crystal & space group & case & theory & remark & result \\
\hline
Ca2HfPbO6 & P21/c & (010) surface, 11.6 Å film & DFT-PBEsol & - & computed direct band gap 1.798 eV \\
MnPt$_3$O$_8$ & - & neutral platinum vacancy (VPt) in a sheet, 36-atom cell & r2SCAN+rVV10 & not the ground state & net spin magnetic moment per cell 6.964 μB; largest atomic spin magnetic moment 2.763 μB \\
RhAl$_2$ & Fm-3m & - & MACE-MPA-0 (machine-learned potential) & - & Voigt–Reuss–Hill shear modulus 37.82 GPa; isotropic Young's modulus in the Voigt–Reuss–Hill (VRH) scheme 102.5 GPa; C$_{11}$ 152.0 GPa; C$_{12}$ 101.3 GPa; C$_{44}$ 49.42 GPa; Poisson's ratio (Hill) 0.355 \\
(100)-oriented In$_3$Al$_2$AsSb$_4$ surface & C2 & 14.9 Å film & HISS & - & VBM depth below vacuum 5.26 eV \\
Rb$_2$Po$_3$ & Cc & neutral rubidium vacancy (VRb) (site 2 of 2), 30-atom cell & DFT (LDA) & - & computed highest occupied to lowest unoccupied eigenvalue gap 0.000 eV \\
(100)-oriented Na$_2$CN$_2$ surface & C2/m & 9.5 Å film & DFT (r2SCAN) & - & EA 1.37 eV \\
ZrAg$_2$In & P4mm & - & DFT-PBEsol & - & B$_0$ 109 GPa \\
ZnSiO$_3$ ilmenite & - & gallium substituting for zinc (GaZn), 1 in 8 & DD-r2SCANH & - & computed width of the largest electronic gap close to E$_F$ 4.131 eV; computed highest occupied to lowest unoccupied eigenvalue gap 2.329 eV; net spin magnetic moment per cell 1 μB; largest atomic spin magnetic moment 0.256 μB \\
Hf$_3$IrAl$_3$Si$_2$ & P-62m & - & DFT (r2SCAN) & - & E$_f$ -0.76 eV atom⁻¹ \\
(10-10)-oriented Y$_3$PS$_2$ surface & P-3m1 & 13.5 Å film & DFT (r2SCAN) & - & vacuum work function 3.37 eV \\
(010)-oriented Ag$_2$ZnF$_5$ surface & Cmcm & 10.8 Å film & hybrid DFT (HSE06) & - & computed band gap 0.00 eV \\
BaSnZnSb$_2$ & Cc & sulfur substituting for antimony (SSb) (8-fold site), 1 in 12 & MACE-MPA-0 (machine-learned potential) & - & substitutional energy -0.90 eV \\
Zr$_3$Ni & Cmcm & copper substituting for nickel (CuNi), 1 in 6 & r2SCAN+rVV10 & - & substitutional energy 0.71 eV \\
Na$_3$Sr$_3$Sb$_2$Bi & - & (10-10) surface slab, about 14 Å thick (on the ordered crystal's own axes), with Eu for the outermost Sr & HISS & - & largest atomic spin magnetic moment 6.998 μB \\
(11-20)-oriented Ru$_5$Ni$_3$ surface & P3m1 & 4.0 Å film & hybrid DFT (HSE06) & - & electronic density of states near the Fermi level (within about 0.2 eV) 0.410 states/eV per atom; near-E$_F$ spin polarization 13.86 %; largest atomic spin magnetic moment 1.264 μB \\
(10-10)-oriented VRu$_3$ surface & P6$_3$/mmc & 9.3 Å film & HISS & doubtful: it includes the strain energy of another functional's geometry & surface energy 2.48 J/m2 \\
(10-10)-oriented hexagonal Na$_3$P surface & P6$_3$/mmc & 8.5 Å film & DFT-PBEsol & - & vacuum work function 3.01 eV \\
ZrIBr$_2$ & Amm2 & tellurium substituting for bromine (TeBr) (site 1 of 3), 1 in 16 & HSE06+D3(BJ) & doubtful & computed width of the largest electronic gap close to E$_F$ 0.205 eV \\
Mg$_3$Zn$_2$Sn & P4/mmm & neutral zinc-on-tin antisite (ZnSn), 54-atom cell, from the pure elements & BLYP & doubtful: it includes the strain energy of another functional's geometry & formation enthalpy -0.18 eV \\
(110)-oriented ZnHfN$_2$ surface & I-42d & 9.9 Å film & hybrid DFT (HSE06) & - & computed band gap 2.20 eV \\
SmCo2B2 & I4/mmm & - & DFT-PBEsol & - & E$_f$ -0.49 eV atom⁻¹ \\
SnGe$_5$Si$_2$ & I-4 & - & TASK & - & computed width of the largest electronic gap close to E$_F$ 0.807 eV; computed highest occupied to lowest unoccupied eigenvalue gap 0.807 eV \\
(100)-oriented HfTi$_2$SiO$_8$ surface & Cmm2 & 9.6 Å film & DFT (r2SCAN) & - & computed band gap 1.58 eV \\
(0001)-oriented ZrTi$_2$Ni$_9$ surface & R-3m & 12.5 Å film & DFT-PBEsol & - & surface energy 2.54 J/m2 \\